r²SCAN run on rhombohedral BaPt₈Sr₃ (R3m, rhombohedral) finished: color coordinate L* = 83, colour parameter a* = -5, b* = 13, chroma in the CIE L*a*b* colour space = 13
r²SCAN run on tetragonal AlNbNi₆ (P4/mmm, tetragonal) finished: color coordinate L* = 83, colour parameter a* = 4, b* = 1, chroma in the CIE L*a*b* colour space = 4
r²SCAN run on orthorhombic Ca₃PbPt₃Tl₂ (Amm2, orthorhombic) finished: color coordinate L* = 81, colour parameter a* = -1, b* = 10, chroma in the CIE L*a*b* colour space = 10
r²SCAN run on orthorhombic Cu₄Lu₃Si₄ (Immm, orthorhombic) finished: color coordinate L* = 75, colour parameter a* = 3, b* = 1, chroma in the CIE L*a*b* colour space = 3
r²SCAN run on monoclinic Co₂Ti₃Zr₂ (C2/m, monoclinic) finished: color coordinate L* = 80, colour parameter a* = 1, b* = 0.00, chroma in the CIE L*a*b* colour space = 1
r²SCAN run on triclinic B₃BaPt₆ (P1, triclinic) finished: color coordinate L* = 75, colour parameter a* = 1, b* = 4, chroma in the CIE L*a*b* colour space = 4
r²SCAN run on cubic Ga₄Ru₄Sr₃ (I4̄3m, cubic) finished: color coordinate L* = 77, colour parameter a* = 4, b* = 15, chroma in the CIE L*a*b* colour space = 15
r²SCAN run on D022 Pd₃Ta (I4/mmm, tetragonal) finished: color coordinate L* = 78, colour parameter a* = 2, b* = -2, chroma in the CIE L*a*b* colour space = 3
r²SCAN run on SrLaRh2N2 (P-4m2) finished: color coordinate L* = 75, colour parameter a* = -5, b* = -1, chroma in the CIE L*a*b* colour space = 6
r²SCAN run on orthorhombic P₃Pd₃Sr₂ (Immm, orthorhombic) finished: color coordinate L* = 66, colour parameter a* = 4, b* = 0.00, chroma in the CIE L*a*b* colour space = 4
r²SCAN+rVV10 run on orthorhombic IrLa₄S₃ (Cmmm, orthorhombic) finished: color coordinate L* = 55, colour parameter a* = 2, b* = -15, chroma in the CIE L*a*b* colour space = 15
r²SCAN run on YPS (Pnma) finished: color coordinate L* = 66, colour parameter a* = 0.00, b* = -2, chroma in the CIE L*a*b* colour space = 2
r²SCAN run on tetragonal Mo₂VW₅ (I4/mmm, tetragonal) finished: color coordinate L* = 79, colour parameter a* = 2, b* = 1, chroma in the CIE L*a*b* colour space = 3
r²SCAN run on Ti5Fe4Co (P4/mmm) finished: color coordinate L* = 79, colour parameter a* = 1, b* = 0.00, chroma in the CIE L*a*b* colour space = 1
r²SCAN run on LaPd4Zn8 (I4/mmm) finished: color coordinate L* = 83, colour parameter a* = 2, b* = 8, chroma in the CIE L*a*b* colour space = 8
r²SCAN run on hexagonal Ti₄Zr₃ (P6₃/m, hexagonal) finished: color coordinate L* = 82, colour parameter a* = 0.00, b* = 1, chroma in the CIE L*a*b* colour space = 1